Task: estimate the r²SCAN result for tetragonal SnIn$_2$Mg$_3$ (P4/mmm, no. 123).
Answer: Sn 5p orbital occupancy per atom 3.3 and Sn 5p-band center vs. E$_F$ (occupied states) -3.20 eV